r²SCAN+rVV10 run on clean (001) surface of germanium with 2×1 periodicity, reaction SiH4(g) → SiH3* + H* (dissociative adsorption; SiH3 goes to the Sn atom and H to the Ge atom) at neighbouring atoms of two dimers in one row (bare Ge and bare Sn), 2.56 nm² cell finished: r(Si-Sn), bond formed, in the product geometry = 2.57 Å, r(H-Ge), bond formed, in the product geometry = 1.55 Å
transition-state theory on rev-vdW-DF2//r²SCAN+rVV10 run on bare Ru(0001) surface, reaction [C6H13S]* + Hf(NMe2)4 → NMe2* + [C6H13S]Hf(NMe2)3 (Hf(NMe2)4 = tetrakis(dimethylamido)hafnium) at a full inhibitor layer of hexanethiol (bound by HexSH → C6H13S* + ½ H2; 5.7 per nm²), less one molecule per cell,, 1.57 nm² cell, gas at 10 Pa (remark: not checked against measurements; from a constrained structure, not a true saddle; the final products' energy is unknown; with estimated vibrations) finished: log10(net TOF / s⁻¹) at 150 °C, without competing reactions = -60.7, log10(net TOF / s⁻¹) at 250 °C, without competing reactions = -50.4, log10(net TOF / s⁻¹) at 350 °C, without competing reactions = -43.3
LAK + a Boltzmann-Landauer line model run on polycrystalline bcc Mo interconnect line with a 1 nm nonconducting liner, trench twice as deep as wide, 295 K, diffuse walls, no grain boundaries (remark: not checked against measurements; some of the line model's inputs missed their lab checks) finished: R/L (w_trench = 12 nm) = 491 Ω/μm
ωB97X-D3(BJ) run on gaseous TaF(NH2)⁻, triplet, anion of: amidofluorotantalum (remark: a ground state's spin is unsure) finished: Hirshfeld charge q(Ta) = -0.36 e, Hirshfeld charge q(F) = -0.33 e, Hirshfeld charge of the amido ligand = -0.31 e, Hirshfeld ρ_s(Ta) = 2.00, Hirshfeld ρ_s(F) = 0.00, amido ligand spin population (Hirshfeld) = 0.00
HSE06 on r²SCAN geometries run on amorphous In-Ga-Zn oxide (In:Ga:Zn = 3:1:2), O atom (bonded to 3 In and 1 Ga at 1.94 to 2.29 Å), defect-free, quenched sample 6 (remark: such values missed their lab check; a learned potential made the glass) finished: ¹⁷O quadrupole coupling constant (C_Q) = 2.31 MHz
r²SCAN+rVV10 run on non-crystalline Al2SiO5, reaction Si-O + H2O → Si-OH + H-O of one molecule with one Si-O bond, mean over 3 typical bonds (remark: barely checked against measurements; a learned potential made the glass; probably about 0.2 eV too low, to judge by coupled cluster on molecules; the search is unsure in glasses with a metal; at some sites the attacked bond doesn't fully break; includes the molecule's move from another atom, where it may react more easily; at some sites a higher saddle may lie on the way) finished: activation energy E_a from the lowest-energy pre-reaction state at the bond = 2.35 eV
ωB97M-V//ωB97X-D3(BJ) run on gaseous Ti(tBu)Cl3, name: (tert-butyl)trichlorotitanium finished: ΔE for anion relaxation from the neutral equilibrium structure = -0.51 eV
r²SCAN ΔSCF on r²SCAN+rVV10 geometries run on hydroxylated monoclinic HfO2(-111), with 2.3 terminal OH and 2.3 bridging OH per nm², O atom (bonded to C) of intact adsorbed tricarbonyl(2,3-dimethylbutadiene)ruthenium, coverage 0.76 per nm² (remark: its lab check passed, but had no case like this) finished: BE(O 1s) relative to E_vac of the surface prior to adsorption (single-line experimental calibration) = 539.30 eV, E_B(O 1s) − E_B(substrate O 1s) = 4.09 eV, initial-state contribution to the substrate-referenced oxygen 1s binding-energy shift = 3.14 eV, final-state term of ΔE_B(O 1s) relative to the substrate peak = 0.95 eV
r²SCAN ΔSCF on r²SCAN+rVV10 geometries run on Si(100)-(2×1), with one OH and one H on each dimer, and every OH on the same side of the row, N atom (in C8H25N4Zr; bonded to 2 C and Zr; one of 3 alike) of reacted Zr(NMe2)4 (turned into C8H25N4Zr (with H from the slab, on O)), coverage 0.85 per nm² (remark: not checked against measurements; other products may be lower) finished: ΔBE(N 1s) relative to N bound to 2 C and Zr in Zr(NMe2)4(g) = -0.48 eV, initial-state component of the N 1s chemical shift with respect to nitrogen bonded to 2 C and one Zr in gaseous tetrakis(dimethylamino)zirconium = 0.48 eV, final-state (screening) part of the N 1s shift (relative to N bonded to 2 C and Zr in gaseous Zr(NMe2)4) = -0.96 eV
binary-encounter-Bethe (BEB) theory on Hartree-Fock orbitals with an ωB97M-V threshold run on gaseous Si(NH2)(NMe2), name: amido(dimethylamido)silicon (remark: not checked against measurements) finished: total electron-impact ionization cross section at 70 eV = 13.5 Å², total electron-impact ionization cross section at 100 eV = 13.0 Å², total electron-impact ionization cross section at 200 eV = 10.2 Å², total electron-impact ionization cross section at 500 eV = 5.94 Å², total electron-impact ionization cross section at 1000 eV = 3.59 Å²
HSE06 on r²SCAN geometries run on GaAs (gallium(III) arsenide) in F-43m, V_Ga at the Ga core of the 30° Shockley partial dislocation, Burgers vector 1/6⟨112⟩, line along ⟨110⟩, glide plane (111), core structure: glide set, with its core atoms paired along the line, one defect per 16.0 Å of line (remark: the same calculation in r2SCAN missed its lab check in Si; includes the potential of a charged line, which depends on the cell) finished: segregation energy from the bulk (charge state -2) to the dislocation core (charge state -1), Fermi level at mid-gap, sign chosen so that positive means attraction = 1.79 eV, binding energy to the dislocation in charge state +1 (positive = attractive) = 2.22 eV, binding energy to the dislocation in charge state -1 (positive = attractive) = 2.07 eV
rev-vdW-DF2 run on single Ru adatom on bare C54-TiSi2(001) (remark: the same calculation in r2SCAN+rVV10 missed its lab check on metal adatoms; the adatom is metastable, as it's lower once it enters or rearranges the surface; the thin slab distorts; the surface is metastable, as it has a lower form) finished: adsorption energy relative to the free atom (negative = bound) = -6.751 eV
r²SCAN+rVV10//rev-vdW-DF2 run on an adlayer of CH3C on Si-terminated NiSi2(111), 1.15 nm² cell (remark: not checked against measurements; the surface itself rearranges) finished: average formation energy per adsorbed species at 4.3 per square nanometre, relative to CH4 and H2 in the gas phase = 2.56 eV, average formation energy per adsorbed species at 5.2 per square nanometre, relative to CH4 and H2 in the gas phase = 2.54 eV, average formation energy per adsorbed species at 6.1 per square nanometre, relative to CH4 and H2 in the gas phase = 2.56 eV, average formation energy per adsorbed species at 6.9 per square nanometre, relative to CH4 and H2 in the gas phase = 2.62 eV, average formation energy per adsorbed species at 7.8 per square nanometre, relative to CH4 and H2 in the gas phase = 2.66 eV, average formation energy per adsorbed species at 8.7 per square nanometre, relative to CH4 and H2 in the gas phase = 2.77 eV
GGA-PBEsol run on Ga (gallium) in Cmcm (remark: not checked against measurements; the lattice has imaginary phonons at 295 K in one or more functionals) finished: (ρ₀λ)_a, constant mean free path = 7.64 ×10⁻¹⁶ Ω m², ρ₀λ product along b (constant mean free path approximation) = 7.73 ×10⁻¹⁶ Ω m², product of bulk resistivity and electron mean free path for current along c, with constant mean free path = 5.53 ×10⁻¹⁶ Ω m², (ρ₀λ)_avg, average over transport directions, constant mean free path = 6.80 ×10⁻¹⁶ Ω m²
LDA run on wurtzite ZnO with Mg on 50% of the cation sites, (0001) film at +2% biaxial strain, one quasi-random Zn24Mg24O48 cell (remark: not checked against measurements) finished: longitudinal acoustic velocity along c (open circuit) = 6.50 km s⁻¹
r²SCAN run on zincblende indium(III) phosphide in F-43m, interstitial chlorine diffusion, path: the lowest for long-range travel, charge +1 finished: diffusion barrier = 1.11 eV
r²SCAN with semicore states run on a-InGaZnO4 (cooling rate 270 K/ps), Ga atom (bonded to 4 O at 1.80 to 1.86 Å), defect-free, quenched sample 3 (remark: such values missed their lab check; a learned potential made the glass) finished: quadrupole interaction constant C_Q of the ⁷¹Ga nucleus = 13.5 MHz
r²SCAN run on one additional C atom incorporated in an amorphous W2N matrix, in one cell, at the highest saddle of the easiest endless path, with nearby atoms W 1.92, W 1.99, W 2.01 Å away, without zero-point energy (remark: not checked against measurements; for H in metallic glasses such barriers are mostly above the measured ones; a learned potential made the glass) finished: activation energy of permeation (per atom, from diamond) = 1.91 eV
HSE run on alpha-quartz silicon dioxide in P3221, vanadium-for-silicon substitution, charge 0, spin 1/2, about C2 symmetry finished: summed spin population Σρ(O) = 0.07 electrons, summed spin population Σρ(Si) = 0.01 electrons, summed spin population Σρ(V) = 0.92 electrons
transition-state theory with Eckart tunneling on ωB97M-V//ωB97X-D3(BJ) run on gas-phase reaction Ru(C2H5)Cp(CO) + SiH3OH → RuH(OSiH3)(C2H5)Cp(CO), second reactant: a molecular model of a lone silanol, in its smallest model; surface modeled: silica (remark: not checked against measurements) finished: log10 of the per-collision reaction probability at 100 °C in the high-pressure limit = -17.4, log10 of the per-collision reaction probability at 200 °C in the high-pressure limit = -15.0, log10 of the per-collision reaction probability at 300 °C in the high-pressure limit = -13.5, log10 of the per-collision reaction probability at 400 °C in the high-pressure limit = -12.3
ωB97X-D3(BJ) run on gaseous Al(NEt2)3⁻, doublet, anion of: tris(diethylamido)aluminium (remark: the ion is at best metastable) finished: Hirshfeld charge q(Al) = 0.23 e, Hirshfeld charge on each diethylamido ligand = -0.41 e, Hirshfeld ρ_s(Al) = 0.64, Hirshfeld spin population on each diethylamido ligand = 0.12
HSE06 on r²SCAN geometries run on hexagonal SiC (4H, P6₃mc) with 1.3×10²¹ Al atoms/cm³ occupying 2.78% of the C positions, periodic array of neutral dopants, site beside 4 Si (quasi-cubic), at the undoped r2SCAN lattice, site symmetry 3m, no spin-orbit coupling (remark: not checked against measurements; another form is close in energy, and other methods may prefer it) finished: theoretical mean energy of the second-lowest majority-spin impurity band in the gap (above the valence band edge) = 1.32 eV, theoretical bottom of the second-lowest majority-spin impurity band in the gap (above the valence band edge) = 1.06 eV, theoretical top of the second-lowest majority-spin impurity band in the gap (above the valence band edge) = 1.56 eV, filling of the second-lowest majority-spin impurity band in the gap = 100 %, share on Al of the second-lowest majority-spin impurity band in the gap = 20 %, contribution from atoms neighbouring the Al impurity to the second-lowest-lying majority-spin defect band in the gap = 30 %
GGA-PBEsol run on supported Mo_3 cluster on bare RuAl(110), unreacted with the surface (remark: the same calculation in r2SCAN+rVV10 missed its lab check) finished: energy of the heaped or upright form less the flat-lying form = 2.30 eV
HISS run on O-site Cl dopant in amorphous InGaZnO (In/Ga/Zn = 2/3/1), at an O site originally bonded to Ga at 1.88 Å, Ga at 2.02 Å, Zn at 2.12 Å, In at 2.22 Å, Fermi level at the conduction band minimum, against ½Cl2 and ½O2 (remark: a learned potential made the glass; not checked against measurements; one site in one model) finished: formation energy at charge +1 = 3.01 eV, formation energy at charge -1 = 3.69 eV